Calculated properties

## InGaZnO4 with an amorphous structure, O atom (bonded to 2 In and 1 Ga; 3.16 Å from the defect) at an O vacancy holding two H (charge +2; as one H on metal and a hydroxyl; the missing O was bonded to 1 In, 1 Ga and 1 Zn; nearest metals Zn at 1.9 Å, Ga at 2.0 Å, In at 2.5 Å, Ga at 2.7 Å and Ga at 3.1 Å)
r2SCAN results
remark: not checked against measurements; a learned potential made the glass; without the cell's charged background, about 0.2 eV higher per unit of positive charge; with the core hole its sign may differ
initial-state ΔBE(O 1s) vs. the O mean in the defect-free film: 0.06 eV
initial-state ΔBE(O 1s) vs. the same atom without the defect: 0.12 eV

## wurtzite AlN with Lu on 8.33% of the cation sites, (0001) film at +1% biaxial strain, one quasi-random Al44Lu4N48 cell
LDA results
remark: the same calculation in r2SCAN+rVV10 missed its lab check
kt²: 13.8 %

## Hf (hafnium) [#194], O interstitial (O_i), in equilibrium with O2 at 1 bar, compound phases excluded
r2SCAN results
remark: this method missed its lab check on heats of solution; beyond the dilute limit, so only a formal value
log₁₀ solubility of O (O/host atomic ratio) at 100 °C: 76.2
log₁₀ solubility of O (O/host atomic ratio) at 400 °C: 40.2
log₁₀ solubility of O (O/host atomic ratio) at 800 °C: 23.6

## amorphous SiO2 bearing 4.1 OH groups per square nanometer, F atom (in a molecule with no bond to the surface; bonded to C; one of 6 alike) of intact adsorbed hexafluoroacetylacetone (enol), coverage = 0.69/nm2
r²SCAN ΔSCF on r²SCAN+rVV10 geometries results
remark: not checked against measurements; one small patch, and a learned potential made the glass; the surface is metastable, as it has a lower form
F 1s core-electron binding energy (CEBE) shift referenced to an isolated Hhfac molecule (F attached to C, 1.34 Å from the adjacent heavy atom): -0.68 eV
initial-state part of the F 1s shift (relative to F bonded to C in gaseous Hhfac, 1.34 Å from its heavy neighbour): -0.18 eV
final-state (screening) part of the F 1s shift (relative to F bonded to C in gaseous Hhfac, 1.34 Å from its heavy neighbour): -0.50 eV

## Ru thermal ALD on Ru(0001) with RuO4 as the precursor and HCOOH as the co-reactant, doses: 10 Pa for 2 s then 100 Pa for 10 s, with 5 s purges
a mean-field microkinetic model on RPBE//rev-vdW-DF2 (worse than guessing on published processes) results
remark: this model missed its lab check; no growth of Ru, with solid RuO2 favoured; that may be false, as this functional puts deposition too far uphill
net areal density of Ru atoms added per cycle at 200 °C: 0.00 atoms/nm²
net areal density of Ru atoms added per cycle at 300 °C: 0.00 atoms/nm²

## Co(CO)3(NO)* → Co(CO)3* + NO* on O-precovered, Si-terminated CoSi2(111) (2.7 O/nm²), slab cell with a surface area of 1.12 nm²
RPBE//rev-vdW-DF2 results
remark: the surface itself rearranges; DFT didn't follow the whole path; the reactant is unbound in this method, so this means little
intrinsic activation energy of the surface step, from the adsorbed reactant: 1.06 eV

## clean RuAl(110), surface Ru atom (bonded to 6 Al and 4 Ru, and to 2 C of the adsorbate; 0.2 Å above the adsorbate-free surface's top heavy atom) beside reacted MgCp2 (split into C5H5Mg (on Al and Ru) and C5H5 (on Ru)), coverage = 1.00/nm2
RPBE ΔSCF on r²SCAN+rVV10 geometries results
remark: its lab check passed, but had no case like this; its calibration, in a metal, may not carry over; other products may be lower
Fermi-referenced Ru 3d5/2 XPS binding energy calibrated to a single measured peak: 279.01 eV

## bare Mo(110) following hydrogen adsorption, 21.5 × 10¹⁴ cm⁻² H added, reaction H(g) → H(surface), 0.84 nm² slab cell
RPBE//r²SCAN+rVV10 results
remark: r2SCAN+rVV10 missed its lab check
average ΔE of reaction over the coverage range from zero to the present coverage: -2.61 eV

## Si(100)-2×1 saturated with one NH2 and one H per dimer (NH2 groups aligned on one side of the row), band of the rock of NH2 bonded to Si (the higher in wavenumber of 2 such; one mode per cell) at the reacting site after the step N-H* + MoO2Cl2 → N-MoO2Cl* + HCl, 1.2 nm² per periodic cell
PBEsol results
remark: not checked against measurements; the product may have lower forms; rough, from few k-points
sum of the two in-plane components of the infrared intensity per cell: 58 km/mol

## R3m InGaZnO4 with 11.1% of the In atoms replaced by Ta (1.4×10²¹ cm⁻³), Ga and Zn ordered into separate layers, periodic impurities in the neutral charge state, lattice vectors from r2SCAN before doping, SOC off
HSE06 on r²SCAN geometries results
remark: not checked against measurements; one dopant per cell can't show mixed charge states
no. of mobile electrons per dopant atom: 2

## Ti(HN(CH3)2)Cp(NH) adsorbed on N/Ti-terminated TiN(100)
RPBE//rev-vdW-DF2 results
remark: the same calculation in rev-vdW-DF2 missed its lab check
formation energy referenced to solid Ti and gas-phase CH4, NH3 and H2: 7.70 eV

## amorphous Al2O3 surface bearing 7.2 OH groups per nm², reaction O-H* + MoCl5 → O-MoCl4* + HCl at a full inhibitor layer of methanesulfonic acid (bound by MeSO3H + OH* → CH3SO3* + H2O; 3.6 per nm²), in-plane cell area 1.11 nm²
r²SCAN+rVV10 results
remark: a surface atom is drawn up, over an unknown barrier; an unconfirmed saddle; one patch of a glass that a learned potential made; other bonds change too; the slab has a lower form
Bader partial charge on the reacting O atom in the transition-state structure: -1.15 e
Bader partial charge on the reacting H atom in the transition-state structure: 0.51 e
Bader partial charge on the reacting Mo atom in the transition-state structure: 2.21 e
Bader partial charge on the reacting Cl atom in the transition-state structure: -0.55 e

## the gas-phase dissociation Si(O)Me⁻ → SiMe⁻ + O
ωB97M-V//ωB97X-D3(BJ) results
remark: not checked against measurements
reaction energy for dissociation at 0 K: 7.30 eV

## glassy SiO_x at x = 1.75 (Si40O70 structural model), reaction Si-O + H2O → Si-OH + H-O of one molecule with one Si-O bond, breaking one 1.63 Å bond, chosen for its low saddle-point energy, between an attacked Si with 4 O ligands and a leaving O linking 2 Si at an angle of 137°
transition-state theory on r²SCAN+rVV10 results
remark: not checked against measurements; the glass is a bond-switching model; no tunnelling or back reaction
decadic logarithm of the kinetic prefactor in s⁻¹ with the zero-point vibrational term at 900 °C: 11.7

## NbP (niobium phosphide) [#109], substrate-free layer, 0.67 nm thick, parallel to the (100) plane, 4 ML, T = 300 K, I ∥ [001]
PBEsol + non-self-consistent spin-orbit coupling on rescaled r²SCAN geometries results
remark: not checked against measurements
ballistic conductance per unit width for a Fermi level shift of -0.2 eV: 1.42 G₀/nm
ballistic conductance per unit width for a Fermi level shift of -0.1 eV: 1.65 G₀/nm
ballistic conductance per unit width for a Fermi level shift of +0.1 eV: 3.02 G₀/nm
ballistic conductance per unit width for a Fermi level shift of +0.2 eV: 2.58 G₀/nm

## SiO on Rh(211)
RPBE//rev-vdW-DF2 results
remark: the same calculation in rev-vdW-DF2 missed its lab check on binding energies
adsorption free energy in the harmonic approximation at 200 °C and 10 Pa: -2.03 eV
adsorption free energy in the harmonic approximation at 300 °C and 10 Pa: -1.78 eV
adsorption free energy in the harmonic approximation at 400 °C and 10 Pa: -1.54 eV

## Ti4/Ir(111), most stable structure located, not reacted with the substrate
PBEsol results
remark: the same calculation in r2SCAN+rVV10 missed its lab check
Eb = [n E_adatom/slab − E_cluster/slab − (n − 1) E_slab]/n: -0.40 eV
energy required to detach a single atom from the cluster onto the bare surface as an isolated adatom: -0.68 eV
formation energy per metal atom (reference: bulk metal): -0.96 eV
binding energy per atom relative to free atoms (positive = bound): 6.78 eV
E_frag (2 + 2 atoms, fragments adsorbed): -0.75 eV

## the second intermediate in the aqueous cleavage of the Ge-Ge bond of Ge(GeH3)(OH)2-GeH3 (a cluster model of germanium) by water (helped by F⁻), 3 further explicit waters, etchant at 1 mol/L, direct path with no adduct; at this point: with the bond broken and a new group on the center
B3LYP-D4/C-PCM results
Ge–Ge_LG distance (LG: leaving group): 4.268 Å

## aqueous cleavage of the Si-O bond of Si(OH)-O at a corner of the cube Si8O12, whose other corners bear H (a cluster model of SiO2) by HF, with 3 extra explicit water molecules and 1 M etchant, via an associative route
ωB97M-V/C-PCM//B3LYP-D4 results
remark: this method missed its lab check
reactant-complex free energy at 25 °C, referenced to the free reactants: 24.7 kJ/mol
free energy ΔG of the reaction intermediate referenced to infinitely separated reactants (adduct, 25 °C): 30.6 kJ/mol
ΔG_TS2 (Si-O breaking + H transfer, T = 25 °C, relative to the free reactants): 65.6 kJ/mol
relative Gibbs energy of the post-reaction complex (25 °C, separated reactants as zero): 11.5 kJ/mol

## amorphous HfO2 surface bearing 6.7 OH groups per nm², reaction [C2H3O2]* + HfCp2Me2 → Me* + [C2H3O2]Hf(C5H5)2Me* (HfCp2Me2 = bis(cyclopentadienyl)dimethylhafnium) at a full inhibitor layer of acetic acid (bound by AcOH + OH* → C2H3O2* + H2O; 6.7 per nm²), less one molecule per cell,, in-plane cell area 1.19 nm²
optB88-vdW//r²SCAN+rVV10 results
remark: not checked against measurements; an unconfirmed saddle; one patch of a glass that a learned potential made
TS energy relative to separated reactants: 0.58 eV
reaction barrier from the adsorbed state: 1.50 eV

## Al(N(CH3)2)Cl adsorbed on Al-terminated Al3Ta(110)
optB88-vdW//rev-vdW-DF2 results
remark: the same calculation in rev-vdW-DF2 missed its lab check
ΔEf (vs. Al(s), CH4(g), NH3(g), HCl(g), H2(g)): -1.36 eV

## the reaction Ni(CO)3* → Ni(CO)2* + CO* on Si-terminated NiSi2(111)
rev-vdW-DF2 results
remark: this method missed its lab check; the saddle has no imaginary mode on a rigid slab; the top lies below the separated reactants or products
intrinsic activation energy of the surface step, from the adsorbed reactant: 0.28 eV

## ZrB2 (zirconium diboride) [#191], Ru diffusion by exchange with a vacancy, replacing zirconium, with a zirconium-site vacancy as its partner
optB86b-vdW on r²SCAN geometries results
remark: not checked against measurements; may not be converged with the cell's size
solute–vacancy binding enthalpy at 0 K (positive when the pair is bound): 0.67 eV

## diamond (carbon), Cu at a substitutional site (Cu_C), charge 0, spin 3/2, about Td symmetry, nucleus: C with 4 C at 1.53 to 1.55 Å, 3.92 Å from the atom with the most spin, mean of 12 alike
r²SCAN on HSE06 geometries results
Voronoi spin population of the atom: 0.034 electrons